First-principles data

Crystal  Space group  Case  Method  Remark  Result
Al3Hf  I4/mmm  free-standing 2.88 nm thick (001) film, D022 structure, 13 atomic layers, both faces Al-terminated, 300 K, current along [110]  r2SCAN meta-GGA  not checked against measurements  Sharvin conductance per width GSh/W at a Fermi-level offset of -0.2 eV 14.5 G₀/nm; Sharvin conductance per width GSh/W at a Fermi-level offset of -0.1 eV 14.2 G₀/nm; Sharvin conductance per width GSh/W at a Fermi-level offset of +0.1 eV 14.3 G₀/nm; Sharvin conductance per width GSh/W at a Fermi-level offset of +0.2 eV 14.6 G₀/nm
tetragonal ditantalum silicide  No. 140  freestanding 0.72 nm thick membrane with (100) surface orientation, made, conduction along [010] at 300 K, 7 layers of atoms, each face ending in silicon  RPBE on rescaled r2SCAN geometries  not checked against measurements  width-normalized ballistic conductance 4.28 G₀/nm; Sharvin conductance per unit cross section GSh/A 0.456 ×10¹⁵ S/m²; conductance per unit cross section relative to bulk in the ballistic limit 1.14; CRTA conductivity divided by the bulk value at identical τ 1.05
orthorhombic palladium monosilicide  No. 62  freestanding 1.38 nm thick membrane with (010) surface orientation, made, number of atomic layers: 8, T: 300 K, transport axis: [001]  PBEsol on rescaled r2SCAN geometries  not checked against measurements  Sharvin conductance per width GSh/W at a Fermi-level offset of -0.2 eV 4.77 G₀/nm; Sharvin conductance per width GSh/W at a Fermi-level offset of -0.1 eV 5.34 G₀/nm; Sharvin conductance per width GSh/W at a Fermi-level offset of +0.1 eV 6.20 G₀/nm; Sharvin conductance per width GSh/W at a Fermi-level offset of +0.2 eV 6.68 G₀/nm
cubic AlIr  No. 221  freestanding 0.43 nm thick membrane with (111) surface orientation, made, conduction along [10-1] at 300 K, 5 layers of atoms, each face ending in aluminum  r2SCAN meta-GGA  not checked against measurements  width-normalized ballistic conductance 3.57 G₀/nm; Sharvin conductance per unit cross section GSh/A 0.640 ×10¹⁵ S/m²; conductance per unit cross section relative to bulk in the ballistic limit 2.09; CRTA conductivity divided by the bulk value at identical τ 1.06
PtAl  P213  free-standing 3.1 nm thick (110) film, 54 atomic layers, both faces Al-terminated and cut 0.65 Å above the next Al/Pt layer, 300 K, current along [1-10]  RPBE on rescaled r2SCAN geometries  not checked against measurements  width-normalized ballistic conductance 11.3 G₀/nm; Sharvin conductance per unit cross section GSh/A 0.278 ×10¹⁵ S/m²; conductance per unit cross section relative to bulk in the ballistic limit 1.23; CRTA conductivity divided by the bulk value at identical τ 0.986
Co  P63/mmc  free-standing 3.96 nm thick (0001) film, 20 atomic layers, 300 K, current along [1-100]  DFT (PBEsol)  not checked against measurements  Sharvin conductance per width GSh/W at a Fermi-level offset of -0.2 eV 53.6 G₀/nm; Sharvin conductance per width GSh/W at a Fermi-level offset of -0.1 eV 54.6 G₀/nm; Sharvin conductance per width GSh/W at a Fermi-level offset of +0.1 eV 57.5 G₀/nm; Sharvin conductance per width GSh/W at a Fermi-level offset of +0.2 eV 59.7 G₀/nm
TaN  P-6m2  free-standing 0.72 nm thick (0001) film, 5 atomic layers, both faces Ta-terminated, with 6.7 F atoms/nm² adsorbed in an ordered layer on the top face, 300 K, current along [11-20]  PBEsol + non-self-consistent spin-orbit coupling on rescaled r2SCAN geometries  not checked against measurements; functionals differ widely on its moments  Sharvin conductance per width GSh/W at a Fermi-level offset of -0.2 eV 5.39 G₀/nm; Sharvin conductance per width GSh/W at a Fermi-level offset of -0.1 eV 4.92 G₀/nm; Sharvin conductance per width GSh/W at a Fermi-level offset of +0.1 eV 3.62 G₀/nm; Sharvin conductance per width GSh/W at a Fermi-level offset of +0.2 eV 2.87 G₀/nm
cubic platinum dialuminide  No. 225  freestanding 1.25 nm thick membrane with (110) surface orientation, made, number of atomic layers: 6, T: 300 K, transport axis: [1-10]  RPBE on rescaled r2SCAN geometries  not checked against measurements  width-normalized ballistic conductance 10.1 G₀/nm; Sharvin conductance per unit cross section GSh/A 0.617 ×10¹⁵ S/m²; conductance per unit cross section relative to bulk in the ballistic limit 0.713; CRTA conductivity divided by the bulk value at identical τ 0.525
cubic tantalum carbide  No. 225  freestanding 2.23 nm thick membrane with (100) surface orientation, made, number of atomic layers: 10, T: 300 K, transport axis: [011]  PBEsol on rescaled r2SCAN geometries  not checked against measurements  Sharvin conductance per width GSh/W at a Fermi-level offset of -0.2 eV 27.2 G₀/nm; Sharvin conductance per width GSh/W at a Fermi-level offset of -0.1 eV 27.9 G₀/nm; Sharvin conductance per width GSh/W at a Fermi-level offset of +0.1 eV 30.1 G₀/nm; Sharvin conductance per width GSh/W at a Fermi-level offset of +0.2 eV 34.3 G₀/nm
cubic copper  No. 225  freestanding 1.14 nm thick membrane with (110) surface orientation, made, 9 atomic planes, ordered array of 5.5 O adatoms per nm² on the upper surface, at 300 K, current flow in the [001] direction  RPBE on rescaled r2SCAN geometries  not checked against measurements  width-normalized ballistic conductance 9.17 G₀/nm; Sharvin conductance per unit cross section GSh/A 0.608 ×10¹⁵ S/m²; conductance per unit cross section relative to bulk in the ballistic limit 0.578; CRTA conductivity divided by the bulk value at identical τ 0.325; ballistic conductance normalised by that of the bare film for the same transport direction 0.680
HfN  Fm-3m  free-standing 0.23 nm thick (100) film, 1 atomic layer, 300 K, current along [001]  RPBE on rescaled r2SCAN geometries  not checked against measurements; functionals differ widely on its moments  width-normalized ballistic conductance 3.08 G₀/nm; Sharvin conductance per unit cross section GSh/A 1.05 ×10¹⁵ S/m²; conductance per unit cross section relative to bulk in the ballistic limit 1.00; CRTA conductivity divided by the bulk value at identical τ 0.501; percentage of ballistic conductance carried by majority-spin electrons 64 %
tetragonal titanium aluminide  No. 123  freestanding 2.95 nm thick membrane with (110) surface orientation, made, hkl of the four-atom cell, 21 atomic planes, Al/Al terminations, at 300 K, transport direction [001]  RPBE on rescaled r2SCAN geometries  not checked against measurements; functionals differ widely on its moments  Sharvin conductance per width GSh/W at a Fermi-level offset of -0.2 eV 24.8 G₀/nm; Sharvin conductance per width GSh/W at a Fermi-level offset of -0.1 eV 24.7 G₀/nm; Sharvin conductance per width GSh/W at a Fermi-level offset of +0.1 eV 25.3 G₀/nm; Sharvin conductance per width GSh/W at a Fermi-level offset of +0.2 eV 25.5 G₀/nm
cubic purple plague  No. 225  freestanding 0.69 nm thick membrane with (111) surface orientation, made, 6 atomic layers thick, terminated on each side by Al 0.87 Å above the next Au plane before relaxation, current in the [1-21] direction at 300 K  PBEsol on rescaled r2SCAN geometries  not checked against measurements  Sharvin conductance per width GSh/W at a Fermi-level offset of -0.2 eV 7.03 G₀/nm; Sharvin conductance per width GSh/W at a Fermi-level offset of -0.1 eV 6.26 G₀/nm; Sharvin conductance per width GSh/W at a Fermi-level offset of +0.1 eV 7.78 G₀/nm; Sharvin conductance per width GSh/W at a Fermi-level offset of +0.2 eV 6.84 G₀/nm
trigonal Al3Ni2  No. 164  freestanding 0.42 nm thick membrane with (10-10) surface orientation, made, conduction along [1-210] at 300 K, 4 layers of atoms, each face ending in aluminum  RPBE on rescaled r2SCAN geometries  not checked against measurements; very sensitive to the Fermi level  width-normalized ballistic conductance 2.63 G₀/nm; Sharvin conductance per unit cross section GSh/A 0.482 ×10¹⁵ S/m²; conductance per unit cross section relative to bulk in the ballistic limit 0.837; CRTA conductivity divided by the bulk value at identical τ 0.611
tetragonal niobium phosphide  No. 109  freestanding 0.66 nm thick membrane with (112) surface orientation, made, asymmetric slab of 6 atomic layers, ordered Cl adlayer of 3.4 atoms/nm² on the Nb-terminated top surface, T = 300 K, transport along [1-10]  RPBE on rescaled r2SCAN geometries  not checked against measurements; functionals differ widely on its moments  width-normalized ballistic conductance 2.75 G₀/nm; Sharvin conductance per unit cross section GSh/A 0.323 ×10¹⁵ S/m²; conductance per unit cross section relative to bulk in the ballistic limit 4.72; CRTA conductivity divided by the bulk value at identical τ 1.59; percentage of ballistic conductance carried by majority-spin electrons 61 %; ballistic conductance normalised by that of the bare film for the same transport direction 0.791
trigonal ditantalum nitride  No. 164  freestanding 3.92 nm thick membrane with (0001) surface orientation, made, 24 atomic layers thick, terminated on each side by Ta 1.26 Å above the next N plane before relaxation, current in the [1-100] direction at 300 K  r2SCAN meta-GGA  not checked against measurements  width-normalized ballistic conductance 26.3 G₀/nm; Sharvin conductance per unit cross section GSh/A 0.519 ×10¹⁵ S/m²; conductance per unit cross section relative to bulk in the ballistic limit 0.736; CRTA conductivity divided by the bulk value at identical τ 0.588
cubic cobalt monosilicide  No. 198  freestanding 1.75 nm thick membrane with (100) surface orientation, made, thickness: 32 atomic layers, both terminations: Co/Si, cut 0.87 Å above the next Co/Si layer, top-face adsorbate: N (ordered, 5.2 atoms/nm²), T: 300 K, current: in-plane <100> axis of lower conductance  RPBE on rescaled r2SCAN geometries  not checked against measurements; functionals differ widely on its moments  Sharvin conductance per width GSh/W at a Fermi-level offset of -0.2 eV 4.82 G₀/nm; Sharvin conductance per width GSh/W at a Fermi-level offset of -0.1 eV 3.99 G₀/nm; Sharvin conductance per width GSh/W at a Fermi-level offset of +0.1 eV 3.51 G₀/nm; Sharvin conductance per width GSh/W at a Fermi-level offset of +0.2 eV 3.78 G₀/nm
tetragonal zirconium trialuminide  No. 139  freestanding 0.71 nm thick membrane with (110) surface orientation, made, D0₂₃ structure, 5 atomic layers, Al-terminated on both faces, 300 K, current along [1-1-1]  PBEsol + non-self-consistent spin-orbit coupling on rescaled r2SCAN geometries  not checked against measurements  Sharvin conductance per width GSh/W at a Fermi-level offset of -0.2 eV 4.91 G₀/nm; Sharvin conductance per width GSh/W at a Fermi-level offset of -0.1 eV 4.94 G₀/nm; Sharvin conductance per width GSh/W at a Fermi-level offset of +0.1 eV 3.89 G₀/nm; Sharvin conductance per width GSh/W at a Fermi-level offset of +0.2 eV 3.31 G₀/nm
hexagonal molybdenum phosphide  No. 187  freestanding 1.13 nm thick membrane with (11-20) surface orientation, made, 7 atomic planes, ordered array of 5.6 Cl adatoms per nm² on the upper surface, at 300 K, current flow in the [0001] direction  PBEsol on rescaled r2SCAN geometries  not checked against measurements; functionals differ widely on its moments; the adsorbed atoms are so close that they probably repel and overlap  Sharvin conductance per width GSh/W at a Fermi-level offset of -0.2 eV 6.23 G₀/nm; Sharvin conductance per width GSh/W at a Fermi-level offset of -0.1 eV 6.08 G₀/nm; Sharvin conductance per width GSh/W at a Fermi-level offset of +0.1 eV 6.84 G₀/nm; Sharvin conductance per width GSh/W at a Fermi-level offset of +0.2 eV 6.69 G₀/nm
HfSi2  Cmcm  free-standing 0.73 nm thick (001) film, 4 atomic layers, 300 K, current along [100]  r2SCAN meta-GGA  not checked against measurements  width-normalized ballistic conductance 3.90 G₀/nm; Sharvin conductance per unit cross section GSh/A 0.415 ×10¹⁵ S/m²; conductance per unit cross section relative to bulk in the ballistic limit 1.14; CRTA conductivity divided by the bulk value at identical τ 0.821
IrSi  Pnma  free-standing 3.14 nm thick (001) film, 40 atomic layers, both faces Si-terminated and cut 0.89 Å above the next Ir layer, 300 K, current along [010]  r2SCAN meta-GGA  not checked against measurements  Sharvin conductance per width GSh/W at a Fermi-level offset of -0.2 eV 22.5 G₀/nm; Sharvin conductance per width GSh/W at a Fermi-level offset of -0.1 eV 25.5 G₀/nm; Sharvin conductance per width GSh/W at a Fermi-level offset of +0.1 eV 25.9 G₀/nm; Sharvin conductance per width GSh/W at a Fermi-level offset of +0.2 eV 25.1 G₀/nm
ZrSi2  Cmcm  free-standing 1.19 nm thick (110) film, 20 atomic layers, both faces Si-terminated and cut 0.37 Å above the next Si layer, 300 K, current along [1-10]  PBEsol + non-self-consistent spin-orbit coupling on rescaled r2SCAN geometries  not checked against measurements  Sharvin conductance per width GSh/W at a Fermi-level offset of -0.2 eV 3.34 G₀/nm; Sharvin conductance per width GSh/W at a Fermi-level offset of -0.1 eV 3.05 G₀/nm; Sharvin conductance per width GSh/W at a Fermi-level offset of +0.1 eV 4.09 G₀/nm; Sharvin conductance per width GSh/W at a Fermi-level offset of +0.2 eV 4.00 G₀/nm
Al3Ir  P63/mmc  free-standing 1.93 nm thick (0001) film, 15 atomic layers, both faces Al-terminated and cut 1.32 Å above the next Al/Ir layer, 300 K, current along [11-20]  r2SCAN meta-GGA  not checked against measurements; magnetic here, unlike the bulk, perhaps spuriously  Sharvin conductance per width GSh/W at a Fermi-level offset of -0.2 eV 8.35 G₀/nm; Sharvin conductance per width GSh/W at a Fermi-level offset of -0.1 eV 7.63 G₀/nm; Sharvin conductance per width GSh/W at a Fermi-level offset of +0.1 eV 8.02 G₀/nm; Sharvin conductance per width GSh/W at a Fermi-level offset of +0.2 eV 8.05 G₀/nm
cubic trimolybdenum silicide  No. 223  freestanding 0.18 nm thick membrane with (100) surface orientation, made, 1 atomic layer, both faces Mo/Si-terminated, T = 300 K, current along the less conductive in-plane <100> axis  PBEsol on rescaled r2SCAN geometries  not checked against measurements; partly reconstructed from the ideal cut; functionals differ widely on its moments; very sensitive to the Fermi level  width-normalized ballistic conductance 0.942 G₀/nm; Sharvin conductance per unit cross section GSh/A 0.400 ×10¹⁵ S/m²; conductance per unit cross section relative to bulk in the ballistic limit 0.494; CRTA conductivity divided by the bulk value at identical τ 0.236
cubic Al2Sc  No. 227  freestanding 1.96 nm thick membrane with (111) surface orientation, made, 17 atomic layers thick, terminated on each side by Al 1.64 Å above the next Sc plane before relaxation, current in the [10-1] direction at 300 K  RPBE on rescaled r2SCAN geometries  not checked against measurements  width-normalized ballistic conductance 10.6 G₀/nm; Sharvin conductance per unit cross section GSh/A 0.413 ×10¹⁵ S/m²; conductance per unit cross section relative to bulk in the ballistic limit 0.775; CRTA conductivity divided by the bulk value at identical τ 0.650
cubic iridium  No. 225  freestanding 3.95 nm thick membrane with (110) surface orientation, made, number of atomic layers: 29, T: 300 K, transport axis: [1-10]  r2SCAN meta-GGA  not checked against measurements; a lower magnetic state may have been missed  width-normalized ballistic conductance 80.4 G₀/nm; Sharvin conductance per unit cross section GSh/A 1.58 ×10¹⁵ S/m²; conductance per unit cross section relative to bulk in the ballistic limit 0.786; CRTA conductivity divided by the bulk value at identical τ 0.644
orthorhombic nickel monosilicide  No. 62  freestanding 1.28 nm thick membrane with (100) surface orientation, made, 20 atomic layers, Si termination top and bottom, bulk-truncated d12(Si–Ni) = 0.87 Å, ordered O adatoms (5.4 nm⁻²) on the top face only, 300 K, I ∥ [010]  PBEsol on rescaled r2SCAN geometries  not checked against measurements  width-normalized ballistic conductance 8.06 G₀/nm; Sharvin conductance per unit cross section GSh/A 0.490 ×10¹⁵ S/m²; conductance per unit cross section relative to bulk in the ballistic limit 0.848; CRTA conductivity divided by the bulk value at identical τ 0.593; ballistic conductance normalised by that of the bare film for the same transport direction 0.922
orthorhombic titanium disilicide  No. 70  freestanding 3.1 nm thick membrane with (111) surface orientation, made, cell axes a, b, c in order of increasing length, atomic layers: 50, termination: Si on both faces, unrelaxed outermost Si–Si interlayer spacing: 0.28 Å, temperature: 300 K, transport direction: [10-1]  RPBE on rescaled r2SCAN geometries  not checked against measurements; partly reconstructed from the ideal cut  width-normalized ballistic conductance 17.6 G₀/nm; Sharvin conductance per unit cross section GSh/A 0.435 ×10¹⁵ S/m²; conductance per unit cross section relative to bulk in the ballistic limit 0.756; CRTA conductivity divided by the bulk value at identical τ 0.500
tetragonal diplatinum silicide  No. 139  freestanding 3.08 nm thick membrane with (001) surface orientation, made, conduction along [110] at 300 K, 21 layers of atoms, each face ending in silicon  PBEsol + non-self-consistent spin-orbit coupling on rescaled r2SCAN geometries  not checked against measurements  width-normalized ballistic conductance 13.5 G₀/nm; Sharvin conductance per unit cross section GSh/A 0.341 ×10¹⁵ S/m²; conductance per unit cross section relative to bulk in the ballistic limit 0.662; CRTA conductivity divided by the bulk value at identical τ 0.477
cubic rhodium aluminide  No. 221  freestanding 0.43 nm thick membrane with (111) surface orientation, made, conduction along [10-1] at 300 K, 5 layers of atoms, each face ending in aluminum  r2SCAN meta-GGA  not checked against measurements  width-normalized ballistic conductance 3.21 G₀/nm; Sharvin conductance per unit cross section GSh/A 0.579 ×10¹⁵ S/m²; conductance per unit cross section relative to bulk in the ballistic limit 1.41; CRTA conductivity divided by the bulk value at identical τ 0.850
cubic cobalt disilicide  No. 225  freestanding 1.13 nm thick membrane with (110) surface orientation, made, 6 atomic planes, ordered array of 5 H adatoms per nm² on the upper surface, at 300 K, current flow in the [1-10] direction  RPBE on rescaled r2SCAN geometries  not checked against measurements  width-normalized ballistic conductance 9.67 G₀/nm; Sharvin conductance per unit cross section GSh/A 0.656 ×10¹⁵ S/m²; conductance per unit cross section relative to bulk in the ballistic limit 0.837; CRTA conductivity divided by the bulk value at identical τ 0.612; ballistic conductance normalised by that of the bare film for the same transport direction 1.03
tetragonal dimolybdenum nitride  No. 141  freestanding 1.12 nm thick membrane with (101) surface orientation, made, atomic layers: 18, termination: Mo on Mo/N (both surfaces), as-cut outer layer spacing: 0.94 Å, temperature: 300 K, current direction: [010]  r2SCAN meta-GGA  not checked against measurements  Sharvin conductance per width GSh/W at a Fermi-level offset of -0.2 eV 6.00 G₀/nm; Sharvin conductance per width GSh/W at a Fermi-level offset of -0.1 eV 5.84 G₀/nm; Sharvin conductance per width GSh/W at a Fermi-level offset of +0.1 eV 6.57 G₀/nm; Sharvin conductance per width GSh/W at a Fermi-level offset of +0.2 eV 6.35 G₀/nm